DFT results

Calculations on the electron-induced heterolytic cleavage SnH₂(OH₂) → SnH(OH₂)⁺ + H⁻ in the gas phase with r²SCAN-D4//ωB97X-D3(BJ) (remark: not checked against measurements) yield a 0 K thermochemical limit for the reaction of 8.36 eV.
Calculations on the polar orthorhombic Pca21 phase of ZrO₂ in which lanthanum replaces 6.25% of the cations, filling consecutive cation planes normal to c one at a time, and 1.56% of the oxygen atoms are removed for charge balance (Zr₃₀La₂O₆₃ cell, zero applied stress, homogeneous P reversal with polar → spacer and spacer → polar layer transformation) with DFT (r2SCAN) (remark: not checked against measurements) yield a transition-state energy for polarization switching, relative to the initial polar state of 40.9 meV per formula unit, an energy difference between the reversed and initial states at fixed dopant positions of 12.0 meV per formula unit and a ferroelectric polarization P_s along c, half of the total reversal 2P_s of 47.6 μC cm⁻².